First-principles data

- (110)-oriented Bi2Ni3Sn2 surface [C2/m], film 11.6 angstroms in thickness: PBEsol work function φ 4.34 eV
- W2S3Te [P3m1], neutral W vacancy (next to 3 S and 3 Te), 24-atom cell: PBE+D3(BJ) average outward movement of the atoms coordinating the defect site -0.040 Å, largest displacement of a host atom 0.303 Å
- Si2CGe [R3m]: PBEsol lattice parameter a 3.344 Å, c lattice constant 18.16 Å
- lithium arsenide [P6/mmm], neutral vacant Li site (6-fold site), 32-site supercell: PBE0 (remark: doubtful) total magnetic moment per cell 0.000 μB, maximum spin magnetic moment on a single atom 0.000 μB
- Al4SSe3 [P3m1], substitutional As impurity at the S site, doped with 25% arsenic: PBE+D3(BJ) maximum spin magnetic moment on a single atom 0.143 μB
- AlAs2AuLi2 [R3m]: r²SCAN+D3(BJ) density of states within about 0.2 eV of the Fermi energy 0.064 states/eV per atom
- S3Se5V2Zr2, freestanding sheet: r²SCAN (remark: doubtful: it includes the strain energy of another functional's geometry) enthalpy of formation -1.21 eV/atom
- (10-11)-oriented titanium dioxide surface [P3121], film 7.8 angstroms in thickness: PBEsol mean nearest-neighbour distance 1.808 Å, height difference between the highest and lowest nuclei in the film 5.213 Å, min. internuclear distance 1.796 Å
- Bi2V2O7Cl [P1], far pair: PBE0 calculated E_gap (HOMO-LUMO) 3.350 eV, total magnetic moment per cell 2 μB, maximum spin magnetic moment on a single atom 0.717 μB
- NbW2MoS8 [P-6m2], Sb substituting for S (site 4 of 4), 3.12% Sb: GFN1-xTB (tight binding) (remark: doubtful: it relaxed to a cell whose proportions differ from the given one's by over 8%) density of states within about 0.4 eV of the Fermi energy 0.304 states/eV per atom
- Al3GaO6 [Cm]: PBEsol energy of mixing ΔE_mix (reference states: Al2O3 and Ga2O3, both in space group C2/m) -3.296 meV/atom
- CNTiZr [R3m], substitutional B impurity at the C site, site fraction 1/7: PET-OMAD-S (machine-learned potential) energy of substitution 1.10 eV